compound  space group  system  functional  computed band-gap energy [eV]
Ba2RuTlO6  Fm-3m  on the lattice of Ba2RuAlO6  rSCAN  1.08
Cd2HgSeTe2  Cm, monoclinic  +3.38% shear strain between [001] and [010]  DSH  1.00
Cu2ZnSiS3Se  Cm, monoclinic  -  LDA (VWN)  0.93
Al3B2As5  R3m  -  PBE0+SOC  1.82